First-principles data

Within rev-vdW-DF2//r²SCAN+rVV10, tetrakis(dimethylamido)hafnium adsorbed on a full inhibitor layer of octylphosphonic acid (bound by OctPO3H2 + OH* → PC8H17O3* + H* + H2O; 5.0 per nm²), less one molecule per cell, on amorphous HfO2 with 6.7 OH per nm² (1.19 nm² cell) (remark: not checked against measurements; one patch of a glass that a learned potential made; the reference layer relaxed to a lower form) is found to have a molecular adsorption energy (negative if bound) of -0.67 eV.